Q: What does vdW-DF2 give for a (100)-oriented surface of BaIrAs₂ (Cmcm) (11.5 Å thick layer) (remark: doubtful: it includes the strain energy of another functional's geometry)?
A: The E_surf is 0.78 J/m².

Task: estimate the PBEsol result for a (11-20)-oriented surface of SrAuP (P6₃/mmc) (4.3 Å thick layer).
Answer: E_surf 0.92 J/m²

Q: What does PBEsol give for a (001)-oriented surface of Sc₂N (I4₁/amd) (9.5 Å thick layer)?
A: The E_surf is 1.35 J/m².

Q: What does BEEF-vdW give for a (11-20)-oriented surface of SrCu (R-3m) (8.5 Å thick layer) (remark: doubtful: it includes the strain energy of another functional's geometry)?
A: The E_surf is 0.58 J/m².

Q: What does HSE06 give for a (100)-oriented surface of ZnO (Pbca) (8.2 Å thick layer)?
A: The E_surf is 0.61 J/m².

Q: What does LDA give for a (010)-oriented surface of Ga₅AlP₄As₂ (Cm) (17.5 Å thick layer) (remark: doubtful: it includes the strain energy of another functional's geometry)?
A: The E_surf is 0.86 J/m².

Task: estimate the WC result for the (110) surface of FeF2 (C2/m) (6.5 Å film) (remark: not the ground state; doubtful: it includes the strain energy of another functional's geometry).
Answer: E_surf 0.48 J/m²

Task: estimate the HSE06 result for a (010)-oriented surface of NaNiO₂ (Pmmn) (4.5 Å thick layer) (remark: doubtful: it includes the strain energy of another functional's geometry).
Answer: E_surf 0.32 J/m²

Q: What does r²SCAN+rVV10 give for a (110)-oriented surface of MgSc₂Ni (P4/mmm) (4.5 Å thick layer)?
A: The E_surf is 1.29 J/m².

Q: What does PBEsol give for a (0001)-oriented surface of Ca₂IrZn₆ (P-3m1) (11.9 Å thick layer)?
A: The E_surf is 1.03 J/m².

Task: estimate the MS-PBEl result for a (100)-oriented surface of CaLa₂Ni₂ (Cmmm) (8.3 Å thick layer) (remark: doubtful: it includes the strain energy of another functional's geometry).
Answer: E_surf 0.74 J/m²

Q: What does HSE06 give for a (10-10)-oriented surface of Co₂Pd (P-62m) (3.9 Å thick layer) (remark: doubtful: it includes the strain energy of another functional's geometry)?
A: The E_surf is 1.43 J/m².